Calculated properties

Crystal & Space group & System & Theory & Remark & Result \\
\hline
zircon-type ZrSiO$_{4}$ & - & hydrogen interstitial complexed with the hydrogen interstitial (H$_\text{i}$–H$_\text{i}$) & DFT-r2SCAN & - & (2+/0) CTL above the VBM 2.93 eV; (0/2−) CTL above the VBM 4.77 eV \\
Nd$_{3}$Au$_{3}$Bi$_{4}$ & I-43d & (100) facet, terminated by 2 Bi over Nd$_{2}$Au$_{2}$, from the bulk band edges & r2SCAN+rVV10 & 4f levels left out & ionisation energy 4.50 eV \\